PBEsol predicts that the (100) monoclinic In$_{2}$Cu$_{2}$Sb surface (space group C2/m, monoclinic) (8.6 Å film) has a workfunction of 4.04 eV.
LDA gives orthorhombic Ni$_{2}$PtFe$_{3}$ (space group Cmmm, orthorhombic) a D(E) averaged from about 0.2 eV below to about 0.2 eV above E$_{F}$ of 0.656 states/eV per atom, a degree of spin polarisation around E$_{F}$ of -35.61 % and a max. atomic spin moment m$_{s}$ of 2.694 μB.
r2SCAN gives Cd-site In (site 1 of 5) in monoclinic HgCd$_{5}$S$_{3}$Se$_{3}$ (space group Cm, monoclinic) (1 in 15) a cell parameter a of 15.72 angstrom, a b-axis lattice constant of 4.281 angstrom, a c-axis length of 10.16 angstrom, a ⟨d⟩ from the doped site to its 4 NNs of 2.587 angstrom and a relative change in volume per atom of 1.034 %.
HSE06 gives a thin film exposing the (110) face of GaAgPd$_{2}$ (about 8 Å thick, with Cd for the outermost Ag) a computed energy band gap of 0.00 eV.